1. In-Ga-Zn oxide (amorphous, 1:3:2 metal atomic ratio), 11 O atoms (those within 4 Å of the defect) at interstitial H (charge -1; as H on metal; nearest metals Zn at 1.8 Å, In at 2.0 Å, Zn at 2.0 Å, Ga at 3.1 Å and Zn at 3.6 Å): r²SCAN (remark: not checked against measurements; a learned potential made the glass; usually not the lowest form at this charge; includes a lasting rearrangement of the glass; without the cell's charged background, about 0.2 eV higher per unit of positive charge) initial-state ⟨EB(defect) − EB(no defect)⟩ for the O 1s level of the same atoms 0.02 eV